First-principles data

crystal; system; method; remark; closest bonding distance of adsorbate Al to surface Mo [Å]
AlMeCl2 adsorbed on bare Mo(110); coverage 0.89 per nm², intact; rev-vdW-DF2; at best metastable, as a reacted form is lower in r2SCAN+rVV10; 2.63